First-principles data

Q: What does r2SCAN+rVV10 give for SF$_{6}$ on a GaN(0001) slab with NH$_{2}$ on three out of four top Ga atoms and NH$_{3}$ on the others (non-dissociative adsorption, θ = 0.95 nm⁻²) (remark: the slab has an unscreened polarization field)?
A: The nearest nonbonded approach of adsorbate F to surface H is 2.67 angstrom and the largest-magnitude change in S-F bond length on adsorption (signed) is 0.007 angstrom.

Q: What does r2SCAN+rVV10 give for octafluorocyclobutane adsorbed on Si(100)-(2×1), with one NH2 and one H on each dimer, and every NH2 on the same side of the row (non-dissociative adsorption, θ = 0.85 nm⁻²)?
A: The nearest nonbonded approach of adsorbate F to surface H is 2.37 angstrom.